DFT results

According to WC, V2TiN in P4/nmm has a computed bandgap of 0.00 eV.